Simulation summary

- orthorhombic MgBi3 in Imm2, No. 44: r2SCAN+rVV10 permittivity at 633 nm (ε1) -12, permittivity at 633 nm (ε2) 29
- tetragonal SrPt2In7 in I4/mmm, No. 139: r2SCAN meta-GGA permittivity at 633 nm (ε1) -9.3, permittivity at 633 nm (ε2) 20
- hexagonal BaLaAu2Sb2 in P6_3/mmc, No. 194: r2SCAN+rVV10 permittivity at 633 nm (ε1) 7.6, permittivity at 633 nm (ε2) 11
- rhombohedral LaPdGa2 in R-3m, No. 166: r2SCAN meta-GGA permittivity at 633 nm (ε1) -3.9, permittivity at 633 nm (ε2) 8.5
- monoclinic Li4Cd in C2/m, No. 12: r2SCAN meta-GGA permittivity at 633 nm (ε1) -12, permittivity at 633 nm (ε2) 2.8
- tetragonal SrTe3 in P4/mmm, No. 123: r2SCAN+rVV10 permittivity at 633 nm (ε1) -9.2, permittivity at 633 nm (ε2) 1.3
- rhombohedral Sc4Pt2CuAu in R-3m, No. 166: r2SCAN meta-GGA permittivity at 633 nm (ε1) -4.4, permittivity at 633 nm (ε2) 5.6
- rhombohedral Sc2Au4ZnAl in R-3m, No. 166: r2SCAN meta-GGA permittivity at 633 nm (ε1) -8.7, permittivity at 633 nm (ε2) 8.2
- rhombohedral Hf3Pd4 in R-3, No. 148: r2SCAN meta-GGA permittivity at 633 nm (ε1) -2.3, permittivity at 633 nm (ε2) 14
- Y6SbP3Se2 in C2/m: r2SCAN meta-GGA permittivity at 633 nm (ε1) 6.3, permittivity at 633 nm (ε2) 4.9
- monoclinic Sr2Zn3Ga in Cm, No. 8: r2SCAN meta-GGA permittivity at 633 nm (ε1) -7.0, permittivity at 633 nm (ε2) 24
- tetragonal Hf2TiIn in P4/mmm, No. 123: r2SCAN meta-GGA permittivity at 633 nm (ε1) 4.0, permittivity at 633 nm (ε2) 20
- monoclinic Sr2PdPt2 in C2/c, No. 15: r2SCAN meta-GGA permittivity at 633 nm (ε1) 1.4, permittivity at 633 nm (ε2) 16
- monoclinic Pd8Cu2Sb in C2/m, No. 12: r2SCAN meta-GGA permittivity at 633 nm (ε1) -8.7, permittivity at 633 nm (ε2) 20
- monoclinic LaAuZn11 in C2/m, No. 12: r2SCAN meta-GGA permittivity at 633 nm (ε1) -12, permittivity at 633 nm (ε2) 33
- tetragonal Ni4Rh4Pt in I4/mmm, No. 139: r2SCAN meta-GGA permittivity at 633 nm (ε1) -17, permittivity at 633 nm (ε2) 30
- orthorhombic La3Ni2Si3 in Cmcm, No. 63: r2SCAN meta-GGA permittivity at 633 nm (ε1) 5.0, permittivity at 633 nm (ε2) 16
- monoclinic Ta2PtSe4S2 in C2/m, No. 12: r2SCAN+rVV10 permittivity at 633 nm (ε1) 10, permittivity at 633 nm (ε2) 5.6
- MgZr4Rh5 in P4/mmm: r2SCAN meta-GGA permittivity at 633 nm (ε1) -2.1, permittivity at 633 nm (ε2) 13
- orthorhombic ZrIr in Cmcm, No. 63: r2SCAN meta-GGA permittivity at 633 nm (ε1) 4.6, permittivity at 633 nm (ε2) 23
- SrC8 in P6/mmm: r2SCAN meta-GGA permittivity at 633 nm (ε1) -5.5, permittivity at 633 nm (ε2) 1.9
- Y2CuZn2 in C2/m: r2SCAN meta-GGA permittivity at 633 nm (ε1) -9.2, permittivity at 633 nm (ε2) 14
- cubic SrAg3O4 in Pm-3n, No. 223: r2SCAN meta-GGA permittivity at 633 nm (ε1) 4.3, permittivity at 633 nm (ε2) 2.7
- orthorhombic Ca4Ru in Ibam, No. 72: r2SCAN+rVV10 permittivity at 633 nm (ε1) -6.0, permittivity at 633 nm (ε2) 10
- MgTiAgAu in F-43m: r2SCAN meta-GGA permittivity at 633 nm (ε1) -0.59, permittivity at 633 nm (ε2) 14
- monoclinic Ce6B2C3Br3 in P2/m, No. 10: r2SCAN meta-GGA permittivity at 633 nm (ε1) 4.9, permittivity at 633 nm (ε2) 7.3
- TiNiSi-type YPdAl: r2SCAN meta-GGA permittivity at 633 nm (ε1) -2.1, permittivity at 633 nm (ε2) 18
- hexagonal TaRhGa in P-62m, No. 189: r2SCAN meta-GGA permittivity at 633 nm (ε1) 14, permittivity at 633 nm (ε2) 30
- CsCePdS3 in P21/m: r2SCAN+rVV10 permittivity at 633 nm (ε1) 6.0, permittivity at 633 nm (ε2) 3.3
- hexagonal Mg14CuAl in P-6m2, No. 187: r2SCAN meta-GGA permittivity at 633 nm (ε1) -34, permittivity at 633 nm (ε2) 13
- tetragonal BaPt2Sn2 in P4/nmm, No. 129: r2SCAN meta-GGA permittivity at 633 nm (ε1) -11, permittivity at 633 nm (ε2) 14
- tetragonal ScZr2Zn in P4mm, No. 99: r2SCAN meta-GGA permittivity at 633 nm (ε1) -2.5, permittivity at 633 nm (ε2) 19